formula & case & method & remark & log₁₀ k$_{ub}$ (s⁻¹), upper bound at T = 300 °C and p(N$_{2}$) = 100 Pa \\
\hline
gas-phase reaction WO2I → WO2 + I & - & a collision-limit estimate on r2SCAN-D4//PBE0-D3(BJ) with Lindemann falloff & not checked against measurements & -18.0 \\
the gas-phase reaction MoH2Cp2 → MoHCp2 + H & - & a collision-limit estimate on r2SCAN-D4//PBE0-D3(BJ) with Lindemann falloff & not checked against measurements & -8.1 \\
the gas-phase reaction Mo(PhMe)2 → Mo(cyclo[C(CH2)CHCHCHCHCH])(PhMe) + H & - & a collision-limit estimate on ωB97M(2)//PBE0-D3(BJ) with Lindemann falloff & not checked against measurements & -17.1 \\
gas-phase reaction MoO2Br2 → MoOBr2 + O & - & a collision-limit estimate on ωB97M(2)//PBE0-D3(BJ) with Lindemann falloff & not checked against measurements & -37.6 \\
gas-phase reaction MoF3 → MoF2 + F & - & a collision-limit estimate on ωB97M-V//PBE0-D3(BJ) with Lindemann falloff & not checked against measurements & -34.0 \\
gas-phase reaction SiBrI3 → SiI3 + Br & - & a collision-limit estimate on CCSD(T)//PBE0-D3(BJ) with Lindemann falloff & not checked against measurements & -15.2 \\
the gas-phase reaction SiCl2(CH3)2 → SiCl2(CH2)(CH3) + H & - & a collision-limit estimate on PBE0-D3(BJ) with Lindemann falloff & not checked against measurements & -20.1 \\
gas-phase reaction Al(N(CH3)2)2(Me-amd) → Al(N(CH3)2)(Me-amd) + N(CH3)2 & Me-amd: N,N'-dimethylacetamidinate & a collision-limit estimate on PBE0-D3(BJ) with Lindemann falloff & not checked against measurements & -13.5 \\
gas-phase reaction NbH3Cp2 → NbHCp2 + H2 & - & a collision-limit estimate on ωB97M(2)//PBE0-D3(BJ) with Lindemann falloff & not checked against measurements; the products need a change of spin & 6.4 \\
gas-phase reaction Ru(cymene)(chd) → Ru(chd) + cymene & chd: 1,3-cyclohexadiene, cymene: p-cymene & a collision-limit estimate on CCSD(T)//PBE0-D3(BJ) with Lindemann falloff & not checked against measurements & -10.9 \\
gas-phase reaction Al(acac)Cl2 → Al(acac)Cl + Cl & acac: acetylacetonate & a collision-limit estimate on ωB97M-V//PBE0-D3(BJ) with Lindemann falloff & not checked against measurements & -30.6 \\
the gas-phase reaction RhH(CO)4 → RhH(CO)3 + CO & - & a collision-limit estimate on PBE0-D3(BJ) with Lindemann falloff & not checked against measurements & 5.9 \\
gas-phase reaction cyclo[C(CHCH2)CHCHCHCHCH] → cyclo[C(CHCH)CHCHCHCHCH] + H & - & a collision-limit estimate on PBE0-D3(BJ) with Lindemann falloff & not checked against measurements & -24.1 \\
gas-phase reaction PH3 → PH2 + H & - & a collision-limit estimate on PBE0-D3(BJ) with Lindemann falloff & not checked against measurements & -19.0 \\
gas-phase reaction Rh(cod)Cp → RhCp + cod & cod: 1,5-cyclooctadiene & a collision-limit estimate on ωB97M-V//PBE0-D3(BJ) with Lindemann falloff & not checked against measurements; unsure, as CCSD(T) disagrees; the products need a change of spin & -9.9 \\
gas-phase reaction P(CH3)3 → P(CH3)2 + CH3 & - & a collision-limit estimate on r2SCAN-D4//PBE0-D3(BJ) with Lindemann falloff & not checked against measurements & -6.6 \\